When α-BeBr2 is calculated with RPBE (remark: it relaxed far from the starting structure), the calculated smallest direct band-gap energy E_g,dir is 5.20 eV.